## SiC (silicon carbide) in F-43m, vanadium on the silicon sublattice at the C-core 30° Shockley partial dislocation, Burgers vector 1/6⟨112⟩, line along ⟨110⟩, glide plane (111), core structure: glide set, with its core atoms paired along the line, one defect per 12.3 Å of line
HSE06 on r2SCAN geometries results
remark: not checked against measurements
most stable charge state at the dislocation core with the Fermi level at mid-gap: 0.00 e
lowest-formation-energy charge state in the bulk crystal, E_F at midgap: 1 e
charge transition level ε(+1/0) at the dislocation core, relative to the bulk VBM: 0.79 eV
charge transition level ε(0/-1) at the dislocation core, relative to the bulk VBM: 1.93 eV
(+1/0) transition level above the bulk valence band maximum for the defect in bulk material: 1.16 eV
(0/-1) transition level above the bulk valence band maximum for the defect in bulk material: 2.08 eV

## Si (silicon) in Fd-3m, B interstitial at the vacancy-type Frank partial, Burgers vector 1/3⟨111⟩, line along ⟨110⟩, fault plane (111), core structure: 5/7 ring, with every atom fourfold, one defect per 15.4 Å of line
HSE06 on r2SCAN geometries results
remark: not checked against measurements
most stable charge state at the dislocation core with the Fermi level at mid-gap: -1 e
lowest-formation-energy charge state in the bulk crystal, E_F at midgap: 1 e
charge transition level ε(+1/0) at the dislocation core, relative to the bulk VBM: 0.30 eV
charge transition level ε(0/-1) at the dislocation core, relative to the bulk VBM: 0.48 eV
(+1/-1) transition level above the bulk valence band maximum for the defect in bulk material: 0.89 eV